Computed values

GaAs, Si substituting for As paired with a vacant As site, M_tot = 0 μ_B at q = +2, M_tot = 1 μ_B at q = +1 / DD-r2SCAN (remark: one charge is never the lowest (negative U); such values missed their lab check) / vertical emission energy if radiative (electron capture at charge +2): 0.59 eV / vertical photoionization energy (hole release from charge +2): 0.76 eV
amorphous oxide with a metal composition of In:Ga:Zn = 2:1:2, Zn atom (bonded to 4 O; 3.62 Å from the defect) at an O vacancy holding one H (charge -1; as H on metal; the missing O was bonded to 1 In, 1 Ga and 1 Zn; nearest metals Ga at 1.8 Å, Zn at 1.9 Å, Zn at 2.5 Å, In at 2.7 Å and Ga at 3.6 Å) / r²SCAN (remark: not checked against measurements; a learned potential made the glass; it may ionize in a larger cell; metals trap two of the electrons, and in HSE06 such forms are almost never as stable as charge +1; without the cell's charged background, about 0.2 eV higher per unit of positive charge; with the core hole its sign may differ) / initial-state Zn 1s binding-energy shift (relative to its element's mean in the defect-free film): -0.49 eV / initial-state Zn 1s binding-energy shift (relative to the same atom without the defect): -0.04 eV
Ru(0001) with 0.25 ML of O in hcp hollows, (2×2), band of the umbrella of CH3 bonded to Ru (one mode per cell) at the reacting site after the step Pt(MeCp)Me3 → Pt(MeCp)Me2* + Me*, cell area 1.0 nm² / PBEsol (remark: not checked against measurements; the product may have lower forms) / infrared intensity (per cell, field normal to the surface): 1.0 km/mol
amorphous-phase Nb2O5, one triplet O2 molecule, at one cell's bottleneck, in a ring of 7 Nb and 7 O atoms, centred 2.05 Å from the nearest atom of the undisturbed glass, closest contact O to O 2.31 Å / PBE0-D3(BJ) on r2SCAN+rVV10 geometries (remark: not checked against measurements; a learned potential made the glass; bonds of the glass change; the search can miss sites where the gas takes an electron or reacts) / barrier to permeation (highest point of the easiest path through the glass, relative to the free gas): 1.66 eV / barrier to diffusion (highest point of the easiest path through the glass, relative to the lowest site): 1.82 eV
hydroxylated (-111)-oriented monoclinic HfO2 surface with 2.3 × 10¹⁴ terminal and 2.3 × 10¹⁴ bridging OH per cm², band of the Hf-O stretch of OH bonded to Hf (one mode per cell) at the reacting site before the step O-H* + SiCl4 → O-SiCl3* + HCl, cell area 1.3 nm² / r2SCAN+rVV10 (remark: such values missed their lab check in r2SCAN+rVV10; less sure, as it couples to atoms that were held) / harmonic wavenumber: 540 cm-1
hydroxylated α-cristobalite SiO2(101) (single silanols, 4.9 OH/nm²), band of the O-H stretch of hydrogen-bonded OH bonded to Ge (the higher in wavenumber of 2 such; one mode per cell) at the reacting site before the step Ge-O-H* + HfCl4 → Ge-O-HfCl3* + HCl (earlier: GeCl4 binds at O-H and loses Cl as HCl, then H2O replaces the grafted group's Cl with OH, releasing HCl (three times)), cell area 1.6 nm² / PBEsol (remark: such values missed their lab check in r2SCAN+rVV10) / harmonic wavenumber: 3275 cm-1
clean Al(111), C atom (bonded to 3 H and N; one of 8 alike) of intact adsorbed Hf(NMe2)4, coverage = 0.91/nm2 / RPBE ΔSCF on r2SCAN+rVV10 geometries (remark: not checked against measurements; the hole is probably overscreened in this small cell) / core-level C 1s binding-energy shift (relative to C bonded to 3 H and N in gaseous Hf(NMe2)4, a mean over 8 such atoms, after adding the adsorbate-free surface's work function): -1.11 eV
the reaction SiI3CH2CHCH2* → SiI2CH2CHCH2* + I* on Ni/Si-terminated NiSi(010) (axes b < a < c) / RPBE//rev-vdW-DF2 (remark: not checked against measurements) / reaction energy (each species adsorbed separately): -1.40 eV
CoSi2(111) (bare, Si-Co-Si termination), I atom (bonded to Co and Si of the surface) of reacted TiI4 (split into I3Ti (on Co and Si) and I (on Co and Si)), coverage = 0.91/nm2 / r2SCAN ΔSCF on r2SCAN+rVV10 geometries (remark: not checked against measurements; other products may be lower) / core-level I 3d5/2 binding-energy shift (relative to I bonded to Ti in gaseous titanium tetraiodide, after adding the adsorbate-free surface's work function): -1.39 eV / initial-state part of the I 3d5/2 shift (relative to I bonded to Ti in gaseous titanium tetraiodide, after adding the adsorbate-free surface's work function): 0.95 eV / final-state (screening) part of the I 3d5/2 shift (relative to I bonded to Ti in gaseous titanium tetraiodide, after adding the adsorbate-free surface's work function): -2.34 eV
vapor-phase ligand metathesis of SiHCl3 with SiF4 giving SiHCl2F and SiClF3 / PBE0-D3(BJ)//ωB97X-D3(BJ) (remark: not checked against measurements) / reaction enthalpy at 298 K: 6.5 kJ/mol
4H-SiC, Be substituting for Si paired with F at an interstitial site, polytype 4H, defect charge -1, local symmetry C1 / HSE06 at r2SCAN's lattice / bond length F-C (at the defect): 1.425 Å / bond length Be-F (at the defect): 1.538 Å
gas-phase dissociation SbCl3(NMe3) → SbCl2(NMe3) + Cl / CCSD(T)//ωB97X-D3(BJ) (remark: not checked against measurements) / bond dissociation energy at 0 K: 3.50 eV
gaseous CH4, name: methane / binary-encounter-Bethe (BEB) theory on G0W0 levels//ωB97X-D3(BJ) (remark: not checked against measurements) / total electron-impact ionization cross section at 200 eV: 2.70 Å² / total electron-impact ionization cross section at 500 eV: 1.56 Å² / total electron-impact ionization cross section at 1000 eV: 0.944 Å²
unsupported 6-cation-layer ZrO2 (-111) slab cleaved from the monoclinic P21/c phase, 2 × H2O on each surface, 2 La replacing Zr with 1 O vacancy per 44 Å², dopants in cation layer 1 / PBEsol on r2SCAN+rVV10 geometries (remark: not checked against measurements; includes a lasting rearrangement of the host; sensitive to the arrangement of H) / change on doping in the vacuum-level step (face near the dopants minus far face): -0.31 eV
Ge, substitutional Sb paired with substitutional Si, at the measured lattice, charge +1, atom: Ge with 3 Ge at 2.44 to 2.45 Å and 1 Sb at 2.63 Å, 2.6 Å from the defect / r²SCAN / Bader charge of Ge (ground state): 0.00 e / change in the Bader charge of Ge (from the perfect crystal): 0.00 e
the gas-phase reaction ZrCpF3 → ZrCpF2 + F / a collision-limit estimate on CCSD(T)//PBE0-D3(BJ) (remark: not checked against measurements) / log10 of an upper bound on the high-pressure rate constant in s⁻¹ (200 °C): -51.6 / log10 of an upper bound on the high-pressure rate constant in s⁻¹ (300 °C): -39.7 / log10 of an upper bound on the high-pressure rate constant in s⁻¹ (400 °C): -31.3
a-Ga-Zn-O (cation ratio Ga:Zn = 1:5), O atom (bonded to 4 Zn at 1.96 to 2.03 Å) (the 2nd highest in coupling of 3 such), pristine, quenched model 7 / HSE06 on r2SCAN geometries (remark: such values missed their lab check; a learned potential made the glass) / quadrupole coupling C_Q of ¹⁷O: -2.36 MHz
hafnon (HfSiO4), Al substituting for Si paired with Ti substituting for Hf, charge 0, spin 1/2, about Cs symmetry, nucleus: Ti with 8 O at 1.93 to 2.31 Å, part of the defect, 2.12 Å from the atom with the most spin / DD-PBE0 on HSE06 geometries (remark: not checked against measurements) / quadrupole coupling eQVzz/h of ⁴⁷Ti: 24.9 MHz
amorphous-phase CaMgSi2O6, reaction Si-O + NH3 → Si-NH2 + H-O of one molecule with one Si-O bond, at one 1.62 Å bond picked for a low transition state, with the attacked Si bonded to 4 O, and the leaving O to 1 Si, 2 Mg and 1 Ca at angles of 77°, 96° and 147° to the bond / rev-vdW-DF2 on r2SCAN+rVV10 geometries (remark: the same calculation in r2SCAN+rVV10 missed its lab check on reaction energies; a learned potential made the glass; other bonds change too; the search is unsure in glasses with a metal; the attacked bond doesn't fully break) / reaction energy (from the free gas and the empty glass, negative if favourable): 0.92 eV
a shorted capacitor of wurtzite Al0.67Sc0.33N (0001) between Mo(110) electrodes, 8 cation planes thick, ordered alloy with zigzag chains of the rarer cation, bcc Mo strained to fit the film, abrupt single-domain model, polarized from bottom to top, with one N vacancy in the layer of cation plane 6 from the bottom, one per 83 Å², neutral cell, planes counted from the interface that the polarization points away from / r2SCAN+rVV10 (remark: not checked against measurements) / defect-induced band shift relative to the Fermi level in cation plane 7: -0.23 eV / defect-induced band shift relative to the Fermi level in cation plane 8: -0.08 eV
amorphous MgAl2O4, reaction Al-O + HF → Al-F + H-O of one molecule with one Al-O bond, at one 1.84 Å bond picked for a low transition state, with the attacked Al bonded to 5 O, and the leaving O to 2 Al and 1 Mg at angles of 94° and 141° to the bond / r2SCAN+rVV10 (remark: a learned potential made the glass; the attacked bond doesn't fully break) / zero-point correction to the transition-state energy (relative to the free gas and the empty glass): 0.04 eV
sapphire (Al2O3), Mg substituting for Al paired with Zn substituting for Al, charge 0, spin 1, about C1 symmetry, nucleus: O with 2 Al at 1.84 to 1.93 Å, 1 Mg at 1.99 Å and 1 Zn at 2.24 Å, with the most spin / r2SCAN on HSE06 geometries / quadrupole coupling eQVzz/h of ¹⁷O: -9.90 MHz / net spin on the atom (in its Voronoi cell): 0.539 electrons
gas-phase silylation reaction Ti(CH3)Cl3 + SiHCl3 → Ti(SiCl3)(CH3)Cl2 + HCl / PW6B95-D3(BJ)//ωB97X-D3(BJ) (remark: not checked against measurements) / reaction enthalpy at 298 K: 172.2 kJ/mol
InP [F-43m], In vacancy at the P-core 30° Shockley partial, Burgers vector 1/6⟨112⟩, line along ⟨110⟩, glide plane (111), core structure: glide set, with its core atoms paired along the line, one defect per 16.7 Å of line / r²SCAN (remark: this method missed its lab check in Si; a neighbour fills the vacancy at the core or in the bulk) / binding energy to the dislocation (positive if they attract, charge 0): 1.20 eV